crystal, system, method, remark, result
As vacancy in the interfacial region between HfO₂ and the Ga-terminated GaAs(001) substrate, "4.7 Å into the GaAs from interface 1, the upper cation-terminated (001) face of GaAs against HfO₂, site bonded to 4 Ga", TASK, one site in one model; a metastable level in HSE06; the same calculation in HSE06 missed its lab check, energy of the +1/0 transition level relative to the valence-band edge of GaAs 0.58 eV
O vacancy in the interfacial region between Al₂O₃ and the As-terminated GaAs(001) substrate, "2.5 Å deep in a-Al₂O₃ from interface 1 (top As-terminated (001) surface of GaAs), 3-fold Al-coordinated site", DFT-HSE06, one site in one model; one charge is only metastable; this method missed its lab check, energy of the +1/0 transition level relative to the valence-band edge of GaAs -0.69 eV; CTL (+1/0) depth below the GaAs CBM 1.94 eV; (+1/0) charge transition level above the a-Al₂O₃ VBM 3.25 eV; trap level (+1/0) below EC of a-Al₂O₃ 2.18 eV